Calculated properties

Task: estimate the r²SCAN result for Ag substituting for Au (6-fold site) in Ba2Pt5Au5 [Pmmm] (1 in 10).
Answer: lattice constant a 4.486 Å, lattice constant b 5.615 Å, lattice constant c 9.814 Å, mean distance from the doped site to its 6 nearest neighbours 2.775 Å and change in volume per atom -0.046 %

Q: What does PET-MAD-S 1.6 (machine-learned potential) give for the neutral Pt_La defect (site 6 of 7) in La7RuPt4 [Cm, #8] (pure-element reservoirs, 36-atom supercell)?
A: The formation energy is 1.41 eV.